DFT results

formula & case & theory & remark & log10(k/s⁻¹) from the adsorbed state at 400 °C & log10(k/s⁻¹) from the adsorbed state at 600 °C & log10(k/s⁻¹) from the adsorbed state at 800 °C & log10(k/s⁻¹) from the adsorbed state at 1000 °C \\
\hline
H-terminated Si(110) except at the reaction site & reaction Si4H10(g) → Si2H5* + Si2H5* (dissociative adsorption) at two bonded surface atoms (bare Si and bare Si), surface cell area 1.25 nm² & transition-state theory on HSE06-D3(BJ)//r2SCAN+rVV10 with a CCSD(T) cluster correction & r2SCAN+rVV10 missed its lab check on barriers; a lower path may exist; crowded by its periodic images & 7.9 & 9.0 & 9.7 & 10.2 \\
otherwise H-covered Si(001)-2×1 & reaction SiHCl(g) → SiHCl* (addition to dangling bonds; the Si atom bridges the two sites) at the two atoms of one dimer (bare Ge and bare Ge), 2.36 nm² cell & transition-state theory on rev-vdW-DF2//r2SCAN+rVV10 & r2SCAN+rVV10 missed its lab check on barriers; a barrierless path may exist & 11.7 & 11.9 & 12.0 & 12.1 \\